Simulation summary

Crystal & Space group & Case & measured & Method & Remark & CBM effective mass [m_0] \\
\hline
MgZnGe2O6 & R3 & - & - & DFT (PBE) & - & 0.27 \\
Mg3 O5 Zn2 & R-3m & at 8 gigapascals & - & DFT (PBEsol) & - & 0.32 \\
Gd1 Lu1 O3 & P3m1 & - & - & r2SCAN meta-GGA & doubtful & 2.82 \\
Ge1 O8 Si2 Ti1 & P3m1 & at 15 gigapascals & - & DFT (PBEsol) & doubtful & 1.05 \\
Cd4 Se1 Te3 & Cm & - & - & mBJ & - & 0.16 \\
TiO$_{2}$-II & - & - & TiO2 (anatase, I41/amd): electron mass 1 m_e (approximate) & GFN1-xTB (tight binding) & doubtful & 4.16 \\
O2 Se1 Y2 & P-3m1 & -2% uniaxial strain parallel to [0001] & - & DFT (PBEsol) & - & 0.63 \\
Hf1 O6 Pb1 Sr2 & I4/m & - & - & revTPSS & - & 0.40 \\